Simulation summary

crystal	symmetry	functional	result
Zn7Cu5Sc	Imm2, no. 44	r2SCAN	formation energy -0.19 eV per atom
Li2NaAsI6	R3, no. 146	r2SCAN+rVV10	energy above hull 40 meV/atom; cohesive energy 2.50 eV/atom; density 4.46 g/cm³; formation energy with spin-orbit coupling -0.867 eV/atom
WRbSbO6	Ima2, no. 46	r2SCAN	field gradient Vzz (Rb) -1.43 ×10²¹ V/m²; field gradient's asymmetry (Rb) 0.15; quadrupole coupling size (Rb) 4.61 MHz; highest NQR line (Rb) 2.31 MHz; field gradient Vzz (W) 27.4 ×10²¹ V/m²; field gradient's asymmetry (W) 0.25
Sc3TiZn4	P4/mmm	r2SCAN	net magnetic moment 0.00 μB per atom
Sr2MnSnO6	Fm-3m	r2SCAN+U	density 6.10 g/cm³
PdRh2W	Pmmn, no. 59	r2SCAN	interband ε2 (0.5 eV) 65; interband ε2 (0.75 eV) 66; interband ε2 (1 eV) 51; interband ε2 (1.25 eV) 45; interband ε2 (1.5 eV) 36; interband ε2 (2 eV) 36
C14H10N2NiO4S4	P-1, no. 2	r2SCAN with spin–orbit coupling	r2SCAN gap with the coupling 0.63 eV
In4CuCa5	P4/mmm, no. 123	r2SCAN	wavelength (dip in reflectance) 510 nm; reflectance (dip in reflectance) 51 %
CsNi(SCN)3	P21/c	r2SCAN	largest spin moment within a sphere 1.57 μB; mean spin splitting in the top 1 eV of filled states 0.005 eV; mean spin splitting in the bottom 1 eV of empty states 0.00 eV; best other order less best altermagnet 0.2 meV per magnetic atom
AgNi2Ca8	P-1, no. 2	r2SCAN	elastic constant (C45) -3.6 GPa; elastic constant (C46) -1.2 GPa; elastic constant (C56) -2.8 GPa
Rb3MgH5	I4/mcm	r2SCAN	mean Bader charge (Rb) 0.80 e; mean Bader charge (Mg) 1.60 e; mean Bader charge (H) -0.80 e
NpSrLiO5	C2/c, no. 15	HSE06	calculated band gap 3.06 eV
La2CuSiN	P21/m	r2SCAN	nearest neighbours (Cu–N) 1.97 Å; nearest neighbours (Cu–Si) 2.38 Å; nearest neighbours (La–N) 2.38 Å
MnN4H10S2O8	P-1, no. 2	r2SCAN+U+rVV10	elastic constant (C44) 10.9 GPa; elastic constant (C55) 17.2 GPa; elastic constant (C66) 32.8 GPa; elastic constant (C14) -1.5 GPa; elastic constant (C15) 1.3 GPa; elastic constant (C16) -8.7 GPa
NaYSe2O6	Pna21, no. 33	r2SCAN	nearest neighbours (Se–O) 1.69 Å; nearest neighbours (Y–O) 2.26 Å; nearest neighbours (Na–O) 2.39 Å
U2N2Se	P-3m1, no. 164	r2SCAN	plasma frequency 0.97 eV; rms Fermi velocity 0.90 ×10⁵ m/s; resistivity times mean free path 51.3 ×10⁻¹⁶ Ω m²; lowest plasma frequency 0.18 eV; highest plasma frequency 1.18 eV; resistivity times mean free path along best axis 34.7 ×10⁻¹⁶ Ω m²